DFT results

compound  space group  case  method  result
K2Sr2NF3  R-3m  -  HSE06  calculated bandgap energy 2.31 eV
LaNi2Al3  P6/mmm  -  r2SCAN  formation energy per atom -0.59 eV atom⁻¹
KAg3HgS3  P-6c2  -  HSE06  calculated direct band gap 1.50 eV
ThMn2Al2  I4/mmm  -  r2SCAN  largest atom-resolved magnetic moment 3.41 μ_B; magnetisation μ0M 0.00 T; absolute spin polarisation at the Fermi level 0.0 %; ferromagnetic stabilization energy relative to the lowest competing magnetic order -160.7 meV per magnetic atom
La3Mg  Pm-3m  -  PBE  total magnetic moment per atom 0.00 Bohr magnetons per atom
YThFe4Ge4  P4/mmm  -  PBEsol  total magnetic moment per atom 0.00 Bohr magnetons per atom
LiTl2AlF6  P4/mmm  -  r2SCAN  crystal density 6.60 g/cc; cohesive energy of the solid 4.40 eV atom⁻¹
LuCo4Au  F-43m  double counting: fixed, kelvin: 600  PBEsol+DMFT at 600 K with a fixed double counting, paramagnetic  PM-state E_gap (DMFT) 0.0 eV; ratio of the DMFT effective mass to the band mass 2.3; DMFT Sommerfeld coefficient Cel/T per formula unit 93.7 mJ/(mol K²); maximum persistent local moment μ_loc (one Cartesian component, paramagnetic DMFT) 0.8 μ_B; largest unscreened (instantaneous) local moment along one axis within DMFT 1.59 μ_B
ScVBO4  Pnma  -  r2SCAN  calculated direct band gap 1.21 eV
CaZn2Ga2  I4/mmm  -  r2SCAN  crystal density 5.48 g/cc; energy relative to the most stable decomposition products -15 meV/atom; cohesive energy of the solid 2.55 eV atom⁻¹; DOS(EF) 0.31 per eV per atom
BiZnS2Cl  Pnma  -  r2SCAN  total magnetic moment per atom 0.00 Bohr magnetons per atom
Li2SrCaP2  P-3m1  -  HSE06  calculated bandgap energy 1.89 eV